compound  space group  case  theory  result
O4 Ru1 Ti1  #113  +1% uniaxial strain along [001], other dimensions held  PBE  average nearest-neighbour interatomic distance 1.949 Å; shortest Ti–neighbor distance in the first coordination shell 1.944 Å; d_max from Ti to its first coordination shell 2.040 Å
ZnC2S4  P21/c  -1.5% uniaxial strain along [001]  r²SCAN+D3(BJ)  volume per atom 18 Å3/atom
fcc NbH2  -  -  LDA  B0 200 GPa
Ag1 Cu1 In2 Se4  #40  -  PBE  volume per atom 27 Å3/atom